Task: estimate the DFT (PBEsol) result for the (100) surface of Sc5SnBi4 (I4/m) (9.4 Å film).
Answer: density of states N(E) averaged over approximately E_F ± 0.2 eV 0.492 states/eV per atom